We ran r2SCAN molecular dynamics on the recoil ejection of N from the surface of rearranged amorphous Si₃N₄ with F and NH (kick along the outward normal to the N atom, which has 3 N-Si bonds to the surface and lies 1.35 Å below the highest atom, 1.16 nm² cell at 0 K, one trajectory after a recoil of 11.16 eV) (remark: a learned potential made the glass) and found that its N restoring force (t = 4.48 fs) is 6.66 eV/Å, its N restoring force (t = 9.86 fs) is 8.48 eV/Å, its N restoring force (t = 17.83 fs) is 2.70 eV/Å, its N restoring force (t = 28.33 fs) is 1.45 eV/Å and its N restoring force (t = 44.83 fs) is 0.39 eV/Å.

We ran r2SCAN molecular dynamics on the recoil ejection of N from the surface of clean TiN(100) (kick 25° from the outward normal at a random open azimuth to the N atom, which has 5 N-Ti bonds to the surface and is outermost, 0.71 nm² cell at 0 K, one trajectory after a recoil of 11.89 eV) and found that its N restoring force (t = 53.1 fs) is 0.52 eV/Å and its N restoring force (t = 69.18 fs) is 0.22 eV/Å.